Calculated properties

crystal, space group, system, functional, remark, result
PbI2, -, "two-dimensional crystal, -1% equibiaxial in-plane strain", r²SCAN, -, "hole mass (harmonic mean over directions) 1.202 m_e; energy relative to the unstrained cell 0.829 meV/atom; mean in-plane stress, positive in tension -0.207 N/m"
ZrTi2MoZn2, Cmmm, +3% uniaxial strain along [001], LDA (VWN), -, density of states within about 0.2 eV of the Fermi level 0.917 states/eV per atom
ordered Cd0.8Mg0.2O, R3m, external pressure of 8 GPa, r²SCAN, -, theoretical smallest direct gap 0.234 eV
Au2GeSe3, P31m, -, PET-MAD-S 1.6 (machine-learned potential), without LO-TO splitting, top optical phonon 219 cm⁻¹
Bi2AlSbTe6, Pm, -, rVV10, doubtful: the gap is so narrow that the bands may be crossed or inverted, theoretical smallest direct gap 0.605 eV
WInOBr4, C2/m, (100)-plane biaxial strain: -1.5%, rev-vdW-DF2, -, "density of states within about 0.2 eV of the Fermi level 0.810 states/eV per atom; energy relative to the unstrained cell 5.680 meV/atom; mean in-plane stress, positive in tension -2.388 GPa"
RhAgCu5Al, Pmm2, -, SevenNet-l3i5 (machine-learned potential), -, shear modulus (Hill average) 38.25 GPa; Young's modulus (Hill average) 105.6 GPa; Poisson's ratio (Hill average) 0.380; longitudinal speed of sound in a polycrystal 4.768 km/s; transverse speed of sound in a polycrystal 2.098 km/s; elastic Debye temperature 297.8 K
HfZr2N3, P2_1/m, -, MACE-MPA-0 (machine-learned potential), -, volume 12.0 Å³ per atom
LaAg2SbO2Se2, P4mm, -, PBE0, -, theoretical smallest direct gap 1.632 eV
Mo4MnGaSe8, F-43m, (111)-plane biaxial strain: -1%, BEEF-vdW, -, net moment 0.29 μB per atom
Ge2Te5, C2/m, -, HSE06, -, theoretical band gap 0.33 eV
K2BaCd2Te4, C2/m, -, HSE06, -, density 4.389 g/cm³; mean distance to the nearest neighbour 3.084 Å; lattice constant a 18.36 Å; lattice constant b 4.686 Å; lattice constant c 9.316 Å; β of the conventional cell 116.2 °